With LDA, we obtain for Zn₄Si₄Bi₆SbP in P1 (remark: doubtful: it includes the strain energy of another functional's geometry) an energy of mixing from Zn2Si2Bi3Sb and Zn2Si2Bi3P in the C2 structure of 8.038 meV/atom.